First-principles data

ThCr2Si2-type BaRh2As2 in I4/mmm
functional: rev-vdW-DF2
D(E) averaged from about 0.4 eV below to about 0.4 eV above EF: 0.696 states/eV per atom

L12 PdCu₃, Pd-site Bi, site fraction 1/8
functional: r²SCAN+SOC
D(E) averaged from about 0.4 eV below to about 0.4 eV above EF: 0.289 states/eV per atom

hexagonal HfZrCGe in P-6m2, neutral Zr antisite on the Ge site (next to 6 Hf), 32-atom host supercell
functional: hybrid DFT (HSE06)
D(E) averaged from about 0.4 eV below to about 0.4 eV above EF: 0.351 states/eV per atom

orthorhombic MgCrFe₂B₄ in Pmmm, B-site N (3-fold site), site fraction 1/16
functional: MS1
D(E) averaged from about 0.4 eV below to about 0.4 eV above EF: 0.414 states/eV per atom
spin polarization P close to the Fermi level: 6.48 %
total spin moment ms of the cell: 18.61 μ_B
maximum site-projected spin moment: 1.806 μ_B

hexagonal Ca₂TiIr₃ in P6₃/mmc, neutral Ca antisite on the Ir site, 36-atom host supercell
functional: hybrid DFT (HSE06)
D(E) averaged from about 0.4 eV below to about 0.4 eV above EF: 0.444 states/eV per atom

trigonal TiSn₃NbS₁₀ in P3m1, neutral S vacancy defect (site 1 of 10), 45-atom host supercell
functional: HSE06+D3(BJ)
D(E) averaged from about 0.4 eV below to about 0.4 eV above EF: 0.162 states/eV per atom

trigonal Hf₃Nb₂Mo₃C₄ in P3m1, Mo-site Re (site 2 of 3), site fraction 1/12
functional: DFT (PBEsol)
D(E) averaged from about 0.4 eV below to about 0.4 eV above EF: 0.686 states/eV per atom

rhombohedral Ti₇TaC₄ in R3m
functional: r²SCAN+rVV10
D(E) averaged from about 0.4 eV below to about 0.4 eV above EF: 0.537 states/eV per atom

monoclinic Ru₅PdGa₅Pb in C2, close dopant pair
functional: hybrid DFT (HSE06)
D(E) averaged from about 0.4 eV below to about 0.4 eV above EF: 0.265 states/eV per atom

tetragonal Nb₂Pt₉Al in P4/mmm
functional: DFT (PBEsol)
D(E) averaged from about 0.4 eV below to about 0.4 eV above EF: 0.738 states/eV per atom

trigonal Ta₃Nb₂CrC₆ in P3m1, Cr-site Ni, site fraction 1/4
functional: DFT (PBEsol)
D(E) averaged from about 0.4 eV below to about 0.4 eV above EF: 0.424 states/eV per atom
spin polarization P close to the Fermi level: 2.31 %
maximum site-projected spin moment: 1.397 μ_B

orthorhombic Ba₂YPd₃Sb₄ in C222, Sb-site Sn (site 2 of 3), site fraction 1/12
functional: HSE03
D(E) averaged from about 0.4 eV below to about 0.4 eV above EF: 0.339 states/eV per atom

monoclinic NbFeSe₂ in P2₁/c
functional: rVV10
D(E) averaged from about 0.4 eV below to about 0.4 eV above EF: 0.572 states/eV per atom
spin polarization P close to the Fermi level: -18.53 %
VRH shear modulus G: 20.55 GPa
Hill Young's modulus EH: 53.56 GPa
maximum site-projected spin moment: 2.007 μ_B
polycrystalline Poisson's ratio ν (Hill average): 0.303

Ti6Mo2SiC3 in C2, neutral Si-on-C antisite (next to 1 Mo and 5 Ti), 24-atom cell
functional: DFT (PBEsol)
D(E) averaged from about 0.4 eV below to about 0.4 eV above EF: 0.698 states/eV per atom

trigonal Ba₃Ru₂BiO₉ in P-3m1
functional: mBEEF
D(E) averaged from about 0.4 eV below to about 0.4 eV above EF: 0.577 states/eV per atom

tetragonal Sc₂Ti₂BiSb in I4mm
functional: r²SCAN+rVV10
D(E) averaged from about 0.4 eV below to about 0.4 eV above EF: 1.049 states/eV per atom

tetragonal In₂AlTe₄ in I-42m, neutral Al self-interstitial, 28-atom host supercell
functional: TM
D(E) averaged from about 0.4 eV below to about 0.4 eV above EF: 0.200 states/eV per atom

rhombohedral CaMo₆S₈ in R-3, S-site Cl (next to 1 Ca and 3 Mo), site fraction 1/16
functional: GFN1-xTB (tight binding)
D(E) averaged from about 0.4 eV below to about 0.4 eV above EF: 0.631 states/eV per atom

monoclinic Ca₄IrCu in C2/c
functional: vdW-DF3-opt1
D(E) averaged from about 0.4 eV below to about 0.4 eV above EF: 0.536 states/eV per atom

monoclinic AgGa₂Al₅ in C2/m, Ag-site Cu, site fraction 1/4
functional: HSE12s
D(E) averaged from about 0.4 eV below to about 0.4 eV above EF: 0.303 states/eV per atom

orthorhombic Hf₂WTiO₈ in Cmm2
functional: DFT (PBEsol)
D(E) averaged from about 0.4 eV below to about 0.4 eV above EF: 0.369 states/eV per atom
spin polarization P close to the Fermi level: 50.74 %
VRH shear modulus G: 96.97 GPa
Hill Young's modulus EH: 255.4 GPa
maximum site-projected spin moment: 0.704 μ_B
polycrystalline Poisson's ratio ν (Hill average): 0.317

monoclinic Sc₆GeTe₃S₂ in C2
functional: hybrid DFT (HSE06)
D(E) averaged from about 0.4 eV below to about 0.4 eV above EF: 0.384 states/eV per atom
mixing energy relative to Sc₆GeS₅ and Sc₆GeTe₅ in the C2/m structure: 50.76 meV/atom

kotulskite (PdTe) in P6₃/mmc, neutral Te antisite on the Pd site, 32-atom host supercell
functional: OFR2
D(E) averaged from about 0.4 eV below to about 0.4 eV above EF: 0.535 states/eV per atom

hexagonal ScHfPd₄Ga₂ in P-6m2
functional: DFT (r2SCAN)
D(E) averaged from about 0.4 eV below to about 0.4 eV above EF: 0.511 states/eV per atom